| Crystal | Symmetry | Case | Method | Remark | Result |
|---|---|---|---|---|---|
| PF on the Ru/Si-terminated CsCl-type RuSi(110) surface | - | - | RPBE//rev-vdW-DF2 | the same calculation in rev-vdW-DF2 missed its lab check | formation energy (gas-phase references: HF, PH3, H2) -0.49 eV |
| Na2Si2O5 with an amorphous structure | - | reaction Si-O + H2O → Si-OH + H-O of one molecule with one Si-O bond, local environment of one typical 1.58 Å bond: 4 O around the attacked Si, 1 Si and 3 Na around the departing O, with angles of 92°, 108° and 132° to the bond at the latter | r²SCAN+rVV10 | this method missed its lab check on reaction energies; a learned potential made the glass; other bonds change too; the search is unsure in glasses with a metal; the attacked bond doesn't fully break | ΔGr (T = 25 °C, pi = 1 bar for every gas) 0.57 eV; ΔGr (T = 400 °C, pi = 1 bar for every gas) 1.20 eV; ΔGr (T = 900 °C, pi = 1 bar for every gas) 2.01 eV |
| slab model of the tetragonal Hf0.5Zr0.5O2 (001) surface (P42/nmc, free-standing, 4 cation layers) | - | hkl relative to a 3.6 Å × 3.6 Å × 5.2 Å cell, alternating Hf and Zr cation planes, unpassivated | HSE06 on r²SCAN+rVV10 geometries | not checked against measurements; it may have no barrier to the lower form; only metastable; the k-mesh can miss a band edge | electron affinity E_vac − EC (bulk EC, avg. of both faces) 2.87 eV |
| wz-ZnO with a cation-site Mg concentration of 50% | - | (0001) film, equibiaxial strain +3%, one SQS realization, cell contents Zn24Mg24O48 | r²SCAN+rVV10 | - | cell volume normalized per cation site 23.69 Å³; c/a 1.462; mean wurtzite u value 0.4091; in-plane film stress, averaged over the two in-plane directions (tensile > 0) 4.3 GPa |
| Y_Hf–V_O complex at the 180° (100) domain wall in orthorhombic Pca2_1 HfO2 | - | with the tetragonal pattern reversed and the polar layers in register, charge +1, defect at (0, 0, 0) and (0.25, -0.25, 0.25) of the non-polar parent's cell, 3-fold O site, one defect per 51 Å² of wall | r²SCAN+rVV10 | not checked against measurements; the defect changes its form as the wall passes; uncorrected for its images' field, which can attract the wall | absolute energy difference between the two domains 0.014 eV |
| the reaction TiBr4* + SiI3* → TiBr3* + SiBrI3* on Si-terminated TiSi(210) (axes b < c < a) | - | - | harmonic transition-state theory on optB88-vdW//rev-vdW-DF2 | the same calculation in rev-vdW-DF2 missed its lab check on barriers; an adsorbate has partly split; close to its periodic image, so may depend on the cell's size; a lower path, on which other bonds change too, may exist; a much lower path may exist; no saddle was found on the path | 200 °C forward rate constant per site at unit coverages, log10(k/s⁻¹) -4.7; 300 °C forward rate constant per site at unit coverages, log10(k/s⁻¹) -1.5; 400 °C forward rate constant per site at unit coverages, log10(k/s⁻¹) 0.7; 300 °C reverse rate constant per site at unit coverages, log10(k/s⁻¹) 1.8 |
| isolated neutral Cd–Hg diatomic system | - | lowest electronic state found, unrestricted calculation | scalar-relativistic CCSD(T) | unlike r2SCAN's | Nα − Nβ at R = 1.5 Å 0.00 |
| carborundum | #216 | Al substituting for Si at the C core of the Lomer edge dislocation, Burgers vector 1/2⟨110⟩, line along ⟨110⟩, glide plane (001), core structure: 5/7 ring, one defect per 12.3 Å of line | r2SCAN | the crystal between the cell's cores is strongly sheared | dNN(Al), bulk, q = -1 1.97 Å; Löwdin atomic charge on Al in the bulk (q = -1) 0.82 e |
| CCC(a) → C2(a) + C(a), Al3Ta(110), Al termination | - | - | optB88-vdW//rev-vdW-DF2 | the same calculation in rev-vdW-DF2 missed its lab check; the surface itself rearranges | energy barrier for the surface reaction from the adsorbed initial state 2.92 eV |
| gaseous TeHF | - | name: fluorohydridotellurium | ωB97M-V//ωB97X-D3(BJ) | - | Te 5p weight in the excess-electron MO of the relaxed anion 75 %; F 2p weight in the excess-electron MO of the relaxed anion 17 %; excess-electron MO fraction outside the free atoms' occupied AO shells (optimized anion) 5 %; rms radius of the added electron's orbital at the anion equilibrium geometry 1.9 Å |
| electron-attachment-induced cleavage of vapor-phase ZrO(OH)2 into neutral Zr(OH)2 and the atomic oxygen anion | - | - | ωB97M-V//ωB97X-D3(BJ) | not checked against measurements; a ground state's spin is unsure | Eth (thermochemical, 0 K) 6.04 eV |
| ionizing electron collision that splits a free CaBr molecule to give Br + Ca⁺ + 2e | - | - | CCSD(T)//ωB97X-D3(BJ) | not checked against measurements | Eth (thermochemical, 0 K) 9.58 eV |
| amorphous InGaZnO_x (In/Ga/Zn molar ratio 1/1/4) | - | O atom (bonded to 4 Zn; 3.03 Å from the defect) at interstitial H (charge -1; as H on metal; nearest metals Zn at 1.7 Å, Zn at 1.7 Å, In at 2.8 Å, Ga at 3.0 Å and Zn at 3.4 Å) | r2SCAN | not checked against measurements; a learned potential made the glass; usually not the lowest form at this charge; without the cell's charged background, about 0.2 eV higher per unit of positive charge; with the core hole its sign may differ | initial-state O 1s core-level binding energy shift relative to the O average in the defect-free film 0.17 eV; defect-induced initial-state shift in the O 1s binding energy of the same atom 0.08 eV |
| bond cleavage in adsorbed AlH(N(CH3)3) yielding the adsorbates AlH and N(CH3)3 on aluminum-terminated Al3Ti(110) | - | - | r²SCAN+rVV10//rev-vdW-DF2 | this method puts whole depositions too far uphill | ΔE of reaction with adsorbates at infinite separation 0.02 eV |
| isolated neutral W–Tl diatomic system | - | head-on approach along the lowest potential curve found, at the stated c.m. energy | scalar-relativistic r²SCAN | not checked against measurements | distance of closest approach r0 at E = 300 eV 1.027 Å; distance of closest approach r0 at E = 1000 eV 0.782 Å; distance of closest approach r0 at E = 3000 eV 0.590 Å |
| InGaZnO4 in a low-density amorphous state at 4.75 g/cm³ | - | Zn atom (bonded to 4 O at 1.86 to 2.13 Å), sample 5, generated by quenching, no defect introduced | r2SCAN | such values missed their lab check; a learned potential made the glass | ⁶⁷Zn quadrupole coupling C_Q (eQV_zz/h) -39.7 MHz; quadrupolar asymmetry 0.71 |